| formula | space group | system | functional | remark | defect formation energy [eV] |
|---|---|---|---|---|---|
| HfNbTi2O8 | #25 | neutral V_O (site 6 of 8), supercell size: 24 atoms, reference: pure elements | HSE06 | doubtful: it includes the strain energy of another functional's geometry | 5.87 |
| SrAg2Zn | #166 | neutral V_Zn, supercell size: 32 atoms, reference: pure elements | SevenNet-0 (machine-learned potential) | - | 0.86 |
| Ba2MgB2S6 | #12 | neutral Ba_i, supercell size: 33 atoms, reference: pure elements | r²SCAN | doubtful: two programs disagree under PBEsol | -0.62 |
| Pb7S3Se4 | #12 | neutral V_S (site 2 of 2), supercell size: 28 atoms, reference: pure elements | PET-OMat-S (machine-learned potential) | - | 2.15 |
| Al8PAs3Sb4 | #6 | neutral V_Al (site 5 of 8), supercell size: 32 atoms, reference: pure elements | MACE-MPA-0 (machine-learned potential) | - | 1.94 |
| Ba2CaSnTe4 | #10 | neutral V_Sn, supercell size: 32 atoms, reference: pure elements | optB88-vdW | doubtful: it includes the strain energy of another functional's geometry | 2.55 |
| Ta5Nb3C2N2 | #156 | neutral V_Ta (site 3 of 5), supercell size: 48 atoms, reference: pure elements | SevenNet-0 (machine-learned potential) | - | 2.07 |
| Mg3Ir2ZnSi2 | P3m1 | neutral Ir vacancy (site 2 of 2), 32-atom cell, from the pure elements | TM | doubtful: it includes the strain energy of another functional's geometry | 3.46 |
| SrPdSn3 | #107 | neutral Sn_Pd, supercell size: 25 atoms, reference: pure elements | r²SCAN | - | 2.54 |
| LaIrPdGa2 | P4/nmm | neutral Pd vacancy, 30-atom cell, from the pure elements | PBEsol | - | 1.57 |
| InSiTe3 | - | neutral In vacancy in a sheet, 30-atom cell, from the pure elements | PET-OMat-S (machine-learned potential) | - | 2.78 |
| Si2C3 | Cm | neutral Si vacancy (site 4 of 4), 50-atom cell, Si-rich | PBEsol | doubtful | 4.96 |
| orthorhombic YPdAl | - | neutral Al_i, supercell size: 24 atoms, reference: pure elements | HSE06 | doubtful: it includes the strain energy of another functional's geometry | 2.06 |
| Al3AsSb2 | #119 | neutral V_Sb, supercell size: 54 atoms, reference: pure elements | r2SCAN+D3(BJ) | doubtful | 3.71 |
| Hf5ZrTi2N4 | #1 | neutral V_Ti, supercell size: 36 atoms, reference: pure elements | r²SCAN | - | 3.75 |
| Zr3Co2PdAl3 | P31m | neutral Pd-on-Al antisite, 27-atom cell, from the pure elements | LDA | doubtful: it includes the strain energy of another functional's geometry | 0.50 |
| SrPtGa6 | #123 | neutral Pt_Ga (5-fold site), supercell size: 32 atoms, reference: pure elements | LDA | doubtful: it includes the strain energy of another functional's geometry | -1.04 |
| Sr8ZnBi5 | #82 | neutral H_i, supercell size: 28 atoms, reference: pure elements | optPBE-vdW | doubtful: it includes the strain energy of another functional's geometry | -0.54 |
| Cd4SSeTe2 | #115 | neutral V_Se, supercell size: 32 atoms, reference: pure elements | vdW-DF2 | doubtful: it includes the strain energy of another functional's geometry | 1.69 |
| Ga3Al3N4As2 | #156 | neutral V_N (site 4 of 4), supercell size: 36 atoms, reference: pure elements | HSE06 | doubtful: it includes the strain energy of another functional's geometry | 2.88 |
| stishovite (silica) | #136 | neutral O_i, O-rich limit, 24-atom supercell | PBEsol+D3(BJ) | doubtful: it includes the strain energy of another functional's geometry | 5.31 |
| CaAu2 | Imma | neutral Au interstitial, 24-atom cell, Ca-rich | r²SCAN | - | 1.77 |
| TaVSi | #189 | neutral vanadium antisite on the tantalum site, supercell size: 27 atoms, reference: pure elements | MACE-MPA-0 (machine-learned potential) | - | 0.52 |
| NbW3Se6Te2 | #6 | neutral V_W (site 3 of 3), supercell size: 24 atoms, reference: pure elements | rVV10 | - | 2.91 |
| Hf5Ga3 | #193 | neutral Ga_i, Ga-rich limit, 32-atom supercell | optB88-vdW | doubtful: it includes the strain energy of another functional's geometry | 0.42 |
| Ba2Pd6AlB | #12 | neutral Ba_i, supercell size: 30 atoms, reference: pure elements | HSE06 | doubtful: it includes the strain energy of another functional's geometry | 2.75 |
| Hf3TiN4 | #123 | neutral Ti_Hf (site 2 of 2), supercell size: 32 atoms, reference: pure elements | r2SCAN+SOC | - | -0.04 |
| Cd5Hg3S4Se4 | #160 | neutral Se_i, supercell size: 48 atoms, reference: pure elements | HSE06 | doubtful: it includes the strain energy of another functional's geometry | 1.60 |
| LaYS2 | #166 | neutral V_S, supercell size: 28 atoms, reference: pure elements | MS0 | doubtful: it includes the strain energy of another functional's geometry | 4.62 |
| Ga5AlSb6 | Pm | neutral Sb vacancy (site 6 of 6), 24-atom cell, from the pure elements | r2SCAN+SOC | doubtful: it includes the strain energy of another functional's geometry | 3.21 |
| MgInBr3 | #62 | neutral V_Mg, supercell size: 40 atoms, reference: pure elements | r²SCAN | - | 3.59 |
| Ba2SrV2O8 | #166 | neutral Sr_Ba, supercell size: 26 atoms, reference: pure elements | PBEsol | - | 0.16 |